DFT results

We ran r2SCAN+rVV10 on Ga3IrSe3 (space group Pmn21) and found that its compression modulus is 89 GPa. We ran PBE on Pd4AuIn6 (space group P4/mmm) and found that its compression modulus is 86 GPa.